Computed values

(0001)-oriented wurtzite-phase ZnO, surface-hydroxylated to 5.6 bridging OH groups/nm², surface Zn atom (bonded to 3 O, and to F of the adsorbate; 1.5 Å below the adsorbate-free surface's top heavy atom) beside intact adsorbed BF3, coverage 0.92 per nm²
functional: PBEsol ΔSCF on r2SCAN+rVV10 geometries
remark: its lab check passed, but had no case like this; the slab has an unscreened polarization field; the slab's own field lowers the top's lines by roughly 0.2 eV against the substrate's; its calibration, in a metal, may not carry over; a bond of the surface opens
binding energy E_b of the zinc 2p3/2 level with respect to the vacuum level of the surface without adsorbates (calibrated to one measured line): 1024.42 eV